wz-Al0.67Sc0.33N:Ca,Si with 4.17% Ca and 4.17% Si as percentages of all cation sites, zero stress, one Al28Sc16Si2Ca2N48 special quasirandom structure (SQS); LDA; longitudinal sound speed along c at open circuit 8.45 km/s
Ru(0001), with a quarter layer of O in hcp hollows (2×2), C atom (bonded to 2 N, and to O of the surface) of intact adsorbed 1,3-dimethylimidazol-2-ylidene, coverage 0.99 per nm²; PBEsol ΔSCF on r²SCAN+rVV10 geometries (remark: its lab check passed, but had no case like this; a bond of the surface opens); core-level C 1s binding energy (from the Fermi level, calibrated to one measured line) 287.81 eV
B1 NZr, vacancy-mediated Ta diffusion on the Zr sublattice, path: the lowest for long-range travel; RPBE (remark: not checked against measurements); migration barrier 4.03 eV
gas-phase reaction Ti(vinyl)Cl3 → TiHCl3 + C2H2; transition-state theory on CCSD(T)//ωB97M-V (remark: not checked against measurements; the saddle lies below the separated products); log10 of the high-pressure rate constant in s⁻¹ (200 °C) -6.9; log10 of the high-pressure rate constant in s⁻¹ (300 °C) -3.4; log10 of the high-pressure rate constant in s⁻¹ (400 °C) -0.9
cubic Ni2Zr [Fd-3m], after r2SCAN structural relaxation; HSE06 + Boltzmann transport with a constant mean free path (remark: the same calculation in r2SCAN missed its lab check; the lattice has imaginary phonons at 295 K in one or more functionals; the mean Hall coefficient's sign depends on the scattering that is assumed); ordinary weak-field Hall coefficient at 295 K (negative if electron-like) 0.832 ×10⁻¹⁰ m³/C
*CH3CH → *CH3C + *H over Co(0001); rev-vdW-DF2 (remark: not checked against measurements); reaction energy (each species adsorbed separately) -0.59 eV
acidic Si–O hydrolysis (cluster: Si(CH3)2(OH)-OSiH3, model for: low-k SiCOH, etchant: aq. H3O⁺), extra explicit waters: 3, etchant: 1 M, mechanism: direct (no adduct), path: alternative to the lowest found; r²SCAN-D4/SMD//B3LYP-D4 (remark: this method missed its lab check; probably too high, as the hydronium must stay beside the bond); Gibbs energy barrier at 25 °C (largest rise from the reactants or any minimum reached first) 105.5 kJ/mol
amorphous indium gallium zinc oxide with an atomic ratio of In:Ga:Zn = 1:3:6, O atom (of those within 4 Å) whose 1s level changes most at interstitial H (charge -1); r²SCAN ΔSCF (remark: not checked against measurements; a learned potential made the glass; some sites include a lasting rearrangement of the glass; most sites probably have a lower form); scatter (1σ) of the core-level O 1s binding-energy shift (over 16 sites) 0.51 eV